Calculated properties

Ga₃AlP₂As₂ in Cm, No. 8
functional: LDA
formation energy: -0.41 eV/atom